First-principles data

crystal & space group & system & theory & remark & result & experiment \\
\hline
CdB$_2$ZrS$_3$O$_3$ & P1 & - & r2SCAN & - & density 3.565 g/cm3; average nearest-neighbour interatomic distance 1.677 Å; lattice parameter a 5.594 Å; cell parameter along the b axis 5.686 Å; lattice constant c 6.646 Å; Cd-site bond length averaged over the 12 nearest neighbours 3.112 Å & - \\
CaMgAl$_4$ & F-43m & - & PET-OMAD-S (machine-learned potential) & - & softest optical mode frequency at q = 0 (negative if unstable) 111.4 cm⁻¹ & - \\
La6MoO12 & R-3 & at 4 GPa & r2SCAN & - & ΔV/V -2.834 % & - \\
LaTi$_2$InC & P4/mmm & - & PBEsol & - & compression modulus 103 GPa & - \\
Mg$_3$Ir$_2$RhSi$_3$ & P-62m & - & HSE06 & - & E$_{form}$ -0.60 eV/atom & - \\
HfTi$_5$N$_6$ & P-6m2 & - & r2SCAN+SOC & - & E$_{form}$ -1.81 eV/atom & - \\
Sc2GaAl2N5 & R3m & on the lattice of Sc2InAl2N5 & r2SCAN0 & - & calculated bandgap 2.86 eV & - \\
Ti$_5$Pt$_3$ & Cmmm & - & r2SCAN & - & E$_{form}$ -0.77 eV/atom & - \\
NbVN$_2$ & Pmm2 & superlattice period 2 + 2 & HSE06 & - & calculated bandgap 0.00 eV & - \\
SrPdH$_2$ & R-3m & - & PBEsol & without LO-TO splitting & ω$_{max}$(Γ) 1847 cm⁻¹ & - \\
TiV4W & F-43m & -2% biaxial strain in the (001) plane & PBEsol & - & near-Fermi-level density of states (DOS, window half-width ≈ 0.2 eV) 1.394 states/eV per atom; strain energy per atom 9.031 meV per atom; ⟨σ$_∥$⟩ (tension positive) -5.599 GPa & - \\
Cu3Au-type TaIr$_3$ & - & at 2 GPa & HISS & - & softest optical mode frequency at q = 0 (negative if unstable) 136.0 cm⁻¹ & - \\
GaAlBAs3 & P3m1 & +3% biaxial strain in the (0001) plane & SOGGA11 & doubtful: the gap is so narrow that the bands may be crossed or inverted & calculated direct gap E$_g$,dir 0.136 eV & - \\
SnZnSe$_2$ & R3m & - & rVV10 & doubtful & electron effective mass 0.23 m0 & - \\
ZrS2Br2 & C2/m & +1% biaxial strain in the (001) plane & rVV10 & - & atomic volume 27.0 A^3/atom & - \\
CdPt$_2$In & Pmm2 & - & SCAN & doubtful: it includes the strain energy of another functional's geometry & E$_{form}$ -0.41 eV/atom & - \\
LaMoN$_3$ & Cmcm & - & PBEsol & - & softest optical mode frequency at q = 0 (negative if unstable) 79.46 cm⁻¹ & - \\
InTaF$_6$ & Fm-3m & - & PBEsol & - & compression modulus 16 GPa & - \\
RhPt$_5$ & C2/m & +3.6% strain applied along the [100] axis & r2SCAN & - & lattice parameter a 12.51 Å; cell parameter along the b axis 2.736 Å; lattice constant c 5.484 Å; density 19.67 g/cm3; average nearest-neighbour interatomic distance 2.723 Å; minimum distance from Pt to its nearest neighbors 2.717 Å & - \\
CdSiPBi & I2$_1$2$_1$2$_1$ & - & LDA & - & atomic volume 25.5 A^3/atom & - \\
Mn$_2$FeCoHfZrSi$_4$ & P2 & - & AM05 & - & total magnetic moment per atom 0.60 Bohr magnetons per atom & - \\
Rb$_3$Cr$_3$Se$_2$S$_4$ & P1 & - & revTPSS & - & highest spin magnetic moment among all atomic sites 3.028 μB & - \\
Si & Ia-3 & -1% biaxial strain in the (111) plane & LAK & - & strain energy per atom 2.617 meV per atom; ⟨σ$_∥$⟩ (tension positive) -2.216 GPa & - \\
inverse spinel magnesium indate & Imma & - & r2SCAN+D3(BJ)-ATM & - & atomic volume 12.5 A^3/atom & - \\
Cu4Hg2SiGeS8 & Pm & - & PBEsol & - & atomic volume 19.1 A^3/atom & - \\
β-gallium monosulfide & P6$_3$/mmc & - & HSE06+D3(BJ) & - & calculated direct gap E$_g$,dir 2.765 eV & smallest direct gap = 2.8 eV (298 K, approximate one-photon absorption edge) \\
Sn3MgO4 & Amm2 & - & LAK & - & electron effective mass 0.32 m0 & - \\
AlGaNAs & Pmc2$_1$ & - & r2SCAN & - & atomic volume 15.9 A^3/atom & - \\
InGa$_3$Al$_2$P$_4$As$_2$ & Cm & - & GFN1-xTB (tight binding) & - & maximum zone-centre vibrational frequency of the computational cell 405.0 cm⁻¹ & - \\
IrSF & P3m1 & - & rVV10 & - & compression modulus 63 GPa & - \\
Mg3Zr2 & R-3m & - & rVV10 & - & atomic volume 23.3 A^3/atom & - \\
CaYTeSe & R3m & - & PBEsol & - & near-Fermi-level density of states (DOS, window half-width ≈ 0.2 eV) 0.392 states/eV per atom; mean magnitude of the group velocity on the Fermi surface 5.773 10⁵ m/s; G$_H$ 35.39 GPa; E$_{Hill}$ 88.62 GPa; elastic stiffness c11 104.5 GPa; elastic stiffness c12 29.25 GPa & - \\